Compound, Symmetry, System, Method, Remark, ²⁹Si isotropic hyperfine coupling constant [MHz], Anisotropic HF interaction constant b for ²⁹Si (defined by A∥ = a + 2b) [MHz]
diamond cubic silicon, -, "nitrogen in an interstitial position, charge 0, spin 1/2, about Cs symmetry, nucleus: Si with 1 N at 1.78 Å and 4 Si at 2.33 to 2.65 Å, 2.65 Å from the atom with the most spin", DD-PBE0 on HSE06 geometries, "rough, as it's sensitive to the k-mesh; the isotropic part lacks core polarization", -18.1, -1.52
4H-silicon carbide, "P6₃mc, hexagonal", "hydrogen in an interstitial position neighboring silicon-site aluminum, 4H polytype, charge -1, spin 1/2, on the quasi-cubic site of Si, about Cs symmetry, nucleus: Si with 4 C at 1.87 to 1.91 Å and 1 H at 1.94 Å, 1.94 Å from the atom with the most spin, mean of 2 alike", PBEsol on HSE06 geometries, this charge is never the stable one; the isotropic part lacks core polarization, -36.8, -0.31
β-silicon nitride, -, "missing nitrogen atom neighboring silicon-site magnesium, charge -2, spin 1/2, on the N site with 3 Si at a mean 1.73 Å, about Cs symmetry, nucleus: Si with 3 N at 1.77 to 1.78 Å, 2.95 Å from the atom with the most spin", r2SCAN on HSE06 geometries, the isotropic part lacks core polarization, -717, -33.5